First-principles data

monoclinic Cs₂KNaAu₂As₂ (Pm) by HSE06 -> mean distance from K to its 15 nearest neighbours 4.033 Å, mean distance from Cs to its 15 nearest neighbours 3.928 Å